formula; space group; case; method; remark; ⁹¹Zr dipolar hyperfine term T (A∥ = a_iso + 2T) [MHz]
HfZrO4; Pc; vacancy of O, polar orthorhombic phase, Hf and Zr in alternate (001) planes, charge +1, spin 1/2, on the O site with 1 Hf and 2 Zr at a mean 2.11 Å, about C1 symmetry, nucleus: Zr with 6 O at 2.01 to 2.25 Å, 3.94 Å from the atom with the most spin; PBEsol on HSE06 geometries; the isotropic part lacks core polarization; -8.69
monoclinic zirconia; -; C_O, charge +1, spin 1/2, on the O site with 3 Zr at a mean 2.09 Å, about C1 symmetry, nucleus: Zr with 6 O at 2.08 to 2.26 Å and 1 C at 2.29 Å, 2.29 Å from the atom with the most spin; DD-PBE0 on HSE06 geometries; "this charge is never the stable one; the isotropic part lacks core polarization"; -1.82